r2SCAN gives B substituting for Si at the Σ5 (210)[001] symmetric tilt grain boundary in fluorite NiSi2 (substituting for Si 0.2 Å from the boundary plane, one solute atom per 1.30 nm²) (remark: not checked against measurements) an E_seg relative to a substitutional site in bulk NiSi₂ (negative if bound) of -0.40 eV.
r2SCAN gives the Sb atom occupying an interfacial Si site in the NiSi₂(111)/3C-SiC(111) coincidence structure (both slabs Si-terminated) (Si-site substitutional solute 1.1 Å off the interface plane, 1 solute per 1.13 nm², 9:13 surface-cell ratio, 13.9° in-plane rotation, SiC under 2.9% and 2.9% strain) (remark: not checked against measurements; an idealized interface, with no sites tried inside the SiC) an E_seg relative to a substitutional site in bulk NiSi₂ (negative if bound) of -0.48 eV.